First-principles data

Calculations on amorphous (ZnO)<sub>0.75</sub>(SiO<sub>2</sub>)<sub>0.25</sub> with r2SCAN+rVV10 (remark: a learned potential made the glass; this method failed its lab check; its conductivities tend to be low) yield a vibrational thermal conductivity at 100 K in the Allen–Feldman model of 0.422 W m⁻¹ K⁻¹, a vibrational thermal conductivity at 150 K in the Allen–Feldman model of 0.531 W m⁻¹ K⁻¹, a vibrational thermal conductivity at 200 K in the Allen–Feldman model of 0.600 W m⁻¹ K⁻¹, a vibrational thermal conductivity at 250 K in the Allen–Feldman model of 0.646 W m⁻¹ K⁻¹, a vibrational thermal conductivity at 400 K in the Allen–Feldman model of 0.722 W m⁻¹ K⁻¹ and a vibrational thermal conductivity at 500 K in the Allen–Feldman model of 0.746 W m⁻¹ K⁻¹. With r2SCAN+rVV10, we obtain for amorphous (HfO<sub>2</sub>)<sub>0.832</sub>(Al<sub>2</sub>O<sub>3</sub>)<sub>0.081</sub>(ZrO<sub>2</sub>)<sub>0.086</sub> (remark: a learned potential made the glass; this method failed its lab check; its conductivities tend to be low) a vibrational thermal conductivity at 100 K in the Allen–Feldman model of 0.403 W m⁻¹ K⁻¹, a vibrational thermal conductivity at 150 K in the Allen–Feldman model of 0.567 W m⁻¹ K⁻¹, a vibrational thermal conductivity at 200 K in the Allen–Feldman model of 0.695 W m⁻¹ K⁻¹, a vibrational thermal conductivity at 250 K in the Allen–Feldman model of 0.791 W m⁻¹ K⁻¹, a vibrational thermal conductivity at 400 K in the Allen–Feldman model of 0.948 W m⁻¹ K⁻¹ and a vibrational thermal conductivity at 500 K in the Allen–Feldman model of 0.998 W m⁻¹ K⁻¹. Calculations on amorphous (In<sub>2</sub>O<sub>3</sub>)<sub>0.518</sub>(Ga<sub>2</sub>O<sub>3</sub>)<sub>0.268</sub>(SnO<sub>2</sub>)<sub>0.214</sub> with r2SCAN+rVV10 (remark: a learned potential made the glass; this method failed its lab check; its conductivities tend to be low) yield a vibrational thermal conductivity at 600 K in the Allen–Feldman model of 0.891 W m⁻¹ K⁻¹. Calculations on amorphous Ga<sub>14</sub>Ge<sub>11</sub>S<sub>75</sub> (at.%) with r2SCAN+rVV10 (remark: a learned potential made the glass; this method failed its lab check; its conductivities tend to be low) yield a vibrational thermal conductivity at 600 K in the Allen–Feldman model of 0.196 W m⁻¹ K⁻¹. With r2SCAN+rVV10, we obtain for amorphous In<sub>20</sub>Ge<sub>14</sub>Se<sub>50</sub>S<sub>16</sub> (at.%) (remark: a learned potential made the glass; this method failed its lab check; its conductivities tend to be low) a vibrational thermal conductivity at 600 K in the Allen–Feldman model of 0.171 W m⁻¹ K⁻¹. With r2SCAN+rVV10, we obtain for amorphous (ZnO)<sub>0.762</sub>(Ga<sub>2</sub>O<sub>3</sub>)<sub>0.105</sub>(SnO<sub>2</sub>)<sub>0.133</sub> (remark: a learned potential made the glass; this method failed its lab check; its conductivities tend to be low) a vibrational thermal conductivity at 100 K in the Allen–Feldman model of 0.468 W m⁻¹ K⁻¹, a vibrational thermal conductivity at 150 K in the Allen–Feldman model of 0.602 W m⁻¹ K⁻¹, a vibrational thermal conductivity at 200 K in the Allen–Feldman model of 0.690 W m⁻¹ K⁻¹, a vibrational thermal conductivity at 250 K in the Allen–Feldman model of 0.750 W m⁻¹ K⁻¹, a vibrational thermal conductivity at 400 K in the Allen–Feldman model of 0.840 W m⁻¹ K⁻¹ and a vibrational thermal conductivity at 500 K in the Allen–Feldman model of 0.867 W m⁻¹ K⁻¹. With r2SCAN+rVV10, we obtain for amorphous (Al<sub>2</sub>O<sub>3</sub>)<sub>0.288</sub>(Nb<sub>2</sub>O<sub>5</sub>)<sub>0.227</sub>(MgO)<sub>0.273</sub>(HfO<sub>2</sub>)<sub>0.212</sub> (remark: a learned potential made the glass; this method failed its lab check; its conductivities tend to be low) a vibrational thermal conductivity at 600 K in the Allen–Feldman model of 1.11 W m⁻¹ K⁻¹. Calculations on amorphous (ZnO)<sub>0.8</sub>(WO<sub>3</sub>)<sub>0.2</sub> with r2SCAN+rVV10 (remark: a learned potential made the glass; this method failed its lab check; its conductivities tend to be low) yield a vibrational thermal conductivity at 100 K in the Allen–Feldman model of 0.387 W m⁻¹ K⁻¹, a vibrational thermal conductivity at 150 K in the Allen–Feldman model of 0.483 W m⁻¹ K⁻¹, a vibrational thermal conductivity at 200 K in the Allen–Feldman model of 0.546 W m⁻¹ K⁻¹, a vibrational thermal conductivity at 250 K in the Allen–Feldman model of 0.588 W m⁻¹ K⁻¹, a vibrational thermal conductivity at 400 K in the Allen–Feldman model of 0.655 W m⁻¹ K⁻¹ and a vibrational thermal conductivity at 500 K in the Allen–Feldman model of 0.676 W m⁻¹ K⁻¹. With r2SCAN+rVV10, we obtain for amorphous La<sub>0.58</sub>Hf<sub>0.42</sub>O<sub>1.041</sub>N<sub>0.446</sub> (remark: a learned potential made the glass; this method failed its lab check; its conductivities tend to be low) a vibrational thermal conductivity at 600 K in the Allen–Feldman model of 0.813 W m⁻¹ K⁻¹. With r2SCAN+rVV10, we obtain for amorphous (SiO<sub>2</sub>)<sub>0.671</sub>(Y<sub>2</sub>O<sub>3</sub>)<sub>0.22</sub>(CaO)<sub>0.11</sub> (remark: a learned potential made the glass; this method failed its lab check; its conductivities tend to be low) a vibrational thermal conductivity at 600 K in the Allen–Feldman model of 0.825 W m⁻¹ K⁻¹. With r2SCAN+rVV10, we obtain for amorphous (HfO<sub>2</sub>)<sub>0.78</sub>(WO<sub>3</sub>)<sub>0.22</sub> (remark: a learned potential made the glass; this method failed its lab check; its conductivities tend to be low) a vibrational thermal conductivity at 600 K in the Allen–Feldman model of 0.803 W m⁻¹ K⁻¹. With r2SCAN+rVV10, we obtain for amorphous (ZnO)<sub>0.75</sub>(SnO<sub>2</sub>)<sub>0.16</sub>(GeO<sub>2</sub>)<sub>0.09</sub> (remark: a learned potential made the glass; this method failed its lab check; its conductivities tend to be low) a vibrational thermal conductivity at 100 K in the Allen–Feldman model of 0.463 W m⁻¹ K⁻¹, a vibrational thermal conductivity at 150 K in the Allen–Feldman model of 0.591 W m⁻¹ K⁻¹, a vibrational thermal conductivity at 200 K in the Allen–Feldman model of 0.675 W m⁻¹ K⁻¹, a vibrational thermal conductivity at 250 K in the Allen–Feldman model of 0.732 W m⁻¹ K⁻¹, a vibrational thermal conductivity at 400 K in the Allen–Feldman model of 0.816 W m⁻¹ K⁻¹ and a vibrational thermal conductivity at 500 K in the Allen–Feldman model of 0.841 W m⁻¹ K⁻¹. With r2SCAN+rVV10, we obtain for amorphous Hf<sub>0.73</sub>Al<sub>0.27</sub>O<sub>0.932</sub>N<sub>0.622</sub> (remark: a learned potential made the glass; this method failed its lab check; its conductivities tend to be low) a vibrational thermal conductivity at 600 K in the Allen–Feldman model of 0.936 W m⁻¹ K⁻¹. With r2SCAN+rVV10, we obtain for amorphous Si75Sr25 oxynitride with 67% N (remark: a learned potential made the glass; this method failed its lab check; its conductivities tend to be low) a vibrational thermal conductivity at 100 K in the Allen–Feldman model of 0.351 W m⁻¹ K⁻¹, a vibrational thermal conductivity at 150 K in the Allen–Feldman model of 0.518 W m⁻¹ K⁻¹, a vibrational thermal conductivity at 200 K in the Allen–Feldman model of 0.642 W m⁻¹ K⁻¹, a vibrational thermal conductivity at 250 K in the Allen–Feldman model of 0.735 W m⁻¹ K⁻¹, a vibrational thermal conductivity at 400 K in the Allen–Feldman model of 0.901 W m⁻¹ K⁻¹ and a vibrational thermal conductivity at 500 K in the Allen–Feldman model of 0.960 W m⁻¹ K⁻¹. Calculations on amorphous (Ga<sub>2</sub>O<sub>3</sub>)<sub>0.407</sub>(In<sub>2</sub>O<sub>3</sub>)<sub>0.22</sub>(SnO<sub>2</sub>)<sub>0.374</sub> with r2SCAN+rVV10 (remark: a learned potential made the glass; this method failed its lab check; its conductivities tend to be low) yield a vibrational thermal conductivity at 600 K in the Allen–Feldman model of 0.956 W m⁻¹ K⁻¹. Calculations on amorphous As<sub>7</sub>Se<sub>93</sub> (at.%) with r2SCAN+rVV10 (remark: a learned potential made the glass; this method failed its lab check; its conductivities tend to be low) yield a vibrational thermal conductivity at 100 K in the Allen–Feldman model of 0.122 W m⁻¹ K⁻¹, a vibrational thermal conductivity at 150 K in the Allen–Feldman model of 0.127 W m⁻¹ K⁻¹, a vibrational thermal conductivity at 200 K in the Allen–Feldman model of 0.130 W m⁻¹ K⁻¹, a vibrational thermal conductivity at 250 K in the Allen–Feldman model of 0.131 W m⁻¹ K⁻¹, a vibrational thermal conductivity at 400 K in the Allen–Feldman model of 0.132 W m⁻¹ K⁻¹ and a vibrational thermal conductivity at 500 K in the Allen–Feldman model of 0.133 W m⁻¹ K⁻¹. With r2SCAN+rVV10, we obtain for amorphous La39Hf32Al29 oxide (remark: a learned potential made the glass; this method failed its lab check; its conductivities tend to be low) a vibrational thermal conductivity at 100 K in the Allen–Feldman model of 0.375 W m⁻¹ K⁻¹, a vibrational thermal conductivity at 150 K in the Allen–Feldman model of 0.517 W m⁻¹ K⁻¹, a vibrational thermal conductivity at 200 K in the Allen–Feldman model of 0.621 W m⁻¹ K⁻¹, a vibrational thermal conductivity at 250 K in the Allen–Feldman model of 0.695 W m⁻¹ K⁻¹, a vibrational thermal conductivity at 400 K in the Allen–Feldman model of 0.811 W m⁻¹ K⁻¹ and a vibrational thermal conductivity at 500 K in the Allen–Feldman model of 0.846 W m⁻¹ K⁻¹. With r2SCAN+rVV10, we obtain for amorphous Al<sub>0.57</sub>Si<sub>0.43</sub>O<sub>0.703</sub>N<sub>0.675</sub> (remark: a learned potential made the glass; this method failed its lab check; its conductivities tend to be low) a vibrational thermal conductivity at 100 K in the Allen–Feldman model of 0.521 W m⁻¹ K⁻¹, a vibrational thermal conductivity at 150 K in the Allen–Feldman model of 0.831 W m⁻¹ K⁻¹, a vibrational thermal conductivity at 200 K in the Allen–Feldman model of 1.07 W m⁻¹ K⁻¹, a vibrational thermal conductivity at 250 K in the Allen–Feldman model of 1.24 W m⁻¹ K⁻¹, a vibrational thermal conductivity at 400 K in the Allen–Feldman model of 1.55 W m⁻¹ K⁻¹ and a vibrational thermal conductivity at 500 K in the Allen–Feldman model of 1.65 W m⁻¹ K⁻¹. Calculations on amorphous Sn62Ga20Hf10Si8 oxide with r2SCAN+rVV10 (remark: a learned potential made the glass; this method failed its lab check; its conductivities tend to be low) yield a vibrational thermal conductivity at 600 K in the Allen–Feldman model of 0.867 W m⁻¹ K⁻¹. With r2SCAN+rVV10, we obtain for amorphous Hf<sub>0.56</sub>Al<sub>0.24</sub>Y<sub>0.2</sub>O<sub>1.362</sub>N<sub>0.279</sub> (remark: a learned potential made the glass; this method failed its lab check; its conductivities tend to be low) a vibrational thermal conductivity at 600 K in the Allen–Feldman model of 0.947 W m⁻¹ K⁻¹. With r2SCAN+rVV10, we obtain for amorphous Al<sub>0.58</sub>Si<sub>0.42</sub>O<sub>0.684</sub>N<sub>0.684</sub> (remark: a learned potential made the glass; this method failed its lab check; its conductivities tend to be low) a vibrational thermal conductivity at 100 K in the Allen–Feldman model of 0.509 W m⁻¹ K⁻¹, a vibrational thermal conductivity at 150 K in the Allen–Feldman model of 0.811 W m⁻¹ K⁻¹, a vibrational thermal conductivity at 200 K in the Allen–Feldman model of 1.04 W m⁻¹ K⁻¹, a vibrational thermal conductivity at 250 K in the Allen–Feldman model of 1.21 W m⁻¹ K⁻¹, a vibrational thermal conductivity at 400 K in the Allen–Feldman model of 1.51 W m⁻¹ K⁻¹ and a vibrational thermal conductivity at 500 K in the Allen–Feldman model of 1.61 W m⁻¹ K⁻¹. Calculations on amorphous Ge<sub>26</sub>As<sub>5</sub>Te<sub>44</sub>Se<sub>25</sub> (at.%) with r2SCAN+rVV10 (remark: a learned potential made the glass; this method failed its lab check; its conductivities tend to be low) yield a vibrational thermal conductivity at 600 K in the Allen–Feldman model of 0.129 W m⁻¹ K⁻¹. With r2SCAN+rVV10, we obtain for amorphous Ag<sub>10</sub>Se<sub>90</sub> (at.%) (remark: a learned potential made the glass; this method failed its lab check; its conductivities tend to be low) a vibrational thermal conductivity at 100 K in the Allen–Feldman model of 0.138 W m⁻¹ K⁻¹, a vibrational thermal conductivity at 150 K in the Allen–Feldman model of 0.144 W m⁻¹ K⁻¹, a vibrational thermal conductivity at 200 K in the Allen–Feldman model of 0.147 W m⁻¹ K⁻¹, a vibrational thermal conductivity at 250 K in the Allen–Feldman model of 0.148 W m⁻¹ K⁻¹, a vibrational thermal conductivity at 400 K in the Allen–Feldman model of 0.149 W m⁻¹ K⁻¹ and a vibrational thermal conductivity at 500 K in the Allen–Feldman model of 0.149 W m⁻¹ K⁻¹. With r2SCAN+rVV10, we obtain for amorphous In<sub>12</sub>Si<sub>35</sub>Te<sub>53</sub> (at.%) (remark: a learned potential made the glass; this method failed its lab check; its conductivities tend to be low) a vibrational thermal conductivity at 600 K in the Allen–Feldman model of 0.126 W m⁻¹ K⁻¹.